Calculated properties

r²SCAN+rVV10 gives the reaction [C2H2N3]* + Ru(EtCp)2 → EtCp* + [C2H2N3]Ru(EtCp) (Ru(EtCp)2 = bis(ethylcyclopentadienyl)ruthenium) at a full inhibitor layer of 1,2,4-triazole (bound by triazole + OH* → C2H2N3* + H2O; 3.4 per nm²) on a-SiO2 with a surface OH coverage of 4.1 per nm² (1.45 nm² surface unit cell) (remark: not checked against measurements; one patch of a glass that a learned potential made; the by-product is still bonded; the slab has a lower form) an energy of reaction for forming the intermediate from isolated reactants (by-product not yet released) of 1.19 eV.
r2SCAN gives an extra Sn atom in amorphous Ta50Si20N30 (relaxed from the largest voids, mean over sites) (remark: this method missed its lab check; a learned potential made the glass; single hops understate the barrier to diffusion) a lowest hopping barrier (single jump) of 1.88 eV and a saddle-point energy of the lowest-barrier hop relative to bulk Sn of 3.60 eV.
PBEsol on r²SCAN geometries predicts that Mo on Cu's site in amorphous Cu50Ta50 (mean over sites) (remark: the same calculation in r2SCAN missed its lab check; a learned potential made the glass; only 1 site gave a value; sites were chosen for an easy hop of the host's atom) has an activation energy offset from copper self-diffusion by vacancy hopping (migration energy difference minus vacancy binding energy) of 0.04 eV.
r2SCAN gives an In atom (bonded to 5 O; to 6 O without the defect; 2.51 Å from the defect) at interstitial H (charge -1; as a hydroxyl; nearest metals Ga at 2.2 Å, In at 2.5 Å, Zn at 2.6 Å, Ga at 2.7 Å and Ga at 2.8 Å) in amorphous InGaZnO4 quenched at 3 K/ps (remark: such values missed their lab check, which had only other elements; a learned potential made the glass; it may ionize in a larger cell; metals trap two of the electrons, and in HSE06 such forms are almost never as stable as charge +1; includes a lasting rearrangement of the glass) a C_Q (e²qQ/h) of ¹¹⁵In of 246 MHz and an EFG asymmetry parameter η of 0.67.
r²SCAN+rVV10 gives SiMe3(NMe2) adsorbed on bare α-Al2O3(0001) (undissociated, 0.73 molecules/nm²) a shortest N_ads–Al_surf bond distance of 1.99 angstrom, a maximum adsorption-induced Si–N bond length change of 0.094 angstrom, a maximum adsorption-induced C–N bond length change of 0.045 angstrom and a maximum adsorption-induced Si–C bond length change of -0.016 angstrom.
r²SCAN+rVV10//rev-vdW-DF2 predicts that the sublimation Al2(StBu)6(s) → Al2(StBu)6(g) (molecular crystal, space group P-1, 1 formula unit per primitive cell, an ordered model of a disordered crystal) (remark: the same calculation in rev-vdW-DF2 missed its lab check on differences between like compounds) has an E_sub (no ZPE or thermal corrections) of 181.7 kJ/mol and a sublimation enthalpy at 298 K, estimated as the static lattice energy magnitude minus 2RT of 176.8 kJ/mol.
PBEsol gives Ruddlesden-Popper Ba2TiO4 (stress-free, space group Cmcm, the ideal Ruddlesden-Popper cell's axes a ≤ b, single domain at 0 K and fixed strain) (remark: the same calculation in r2SCAN+rVV10 missed its lab check; functionals disagree over twofold along one direction; functionals give different space groups) a static dielectric constant ε0 in the a direction of 138, a static εr along b of 138 and a static dielectric tensor component εcc of 21.0.
r²SCAN-D4/SMD//B3LYP-D4 with no outer waters and a literature proton hydration energy gives the aqueous equilibrium C10H18N2O8²⁺ ⇌ C10H17N2O8⁺ + H⁺ (ligand, in any protonation state: ethylenediaminetetraacetate) (remark: the same calculation in ωB97M-V/SMD missed its lab check; the method's mean absolute error on like measurements is 3.4 log units) a pK_a at 25 °C of -4.0.